First-principles data

PBEsol run on yttrium gold silicide YAuSi (space group #189) finished: bulk elastic modulus = 115 GPa
SevenNet-0 (machine-learned potential) run on AgTeF6 (space group #225) finished: bulk elastic modulus = 33 GPa
PBEsol run on intermetallic Nb4Cu (space group #69) finished: bulk elastic modulus = 179 GPa
HISS run on Au2InAlS2Se2 (space group P1) finished: bulk elastic modulus = 27 GPa
PBEsol run on zirconium niobium arsenide ZrNbAs2 (space group #187) finished: bulk elastic modulus = 144 GPa
HSE12s run on ordered Ga0.75Al0.25As0.25Sb0.75 (space group #156) finished: bulk elastic modulus = 58 GPa
SevenNet-0 (machine-learned potential) run on IrAsTe (space group Pmn21) finished: bulk elastic modulus = 115 GPa
PBEsol run on magnesium cadmium mercury selenide Mg3Cd2HgSe6 (space group #156) finished: bulk elastic modulus = 50 GPa
PET-OMat-S (machine-learned potential) run on calcium nickel silicide CaNiSi (space group #129) finished: bulk elastic modulus = 58 GPa
HSE06 run on intermetallic TiPtCoAl (space group #216) (remark: not the ground state) finished: bulk elastic modulus = 185 GPa
MACE-MPA-0 (machine-learned potential) run on SrCa2SnO (space group P4/mmm) finished: bulk elastic modulus = 56 GPa
PET-OMat-S (machine-learned potential) run on potassium sodium zinc telluride KNaZnTe2 (space group #119) finished: bulk elastic modulus = 18 GPa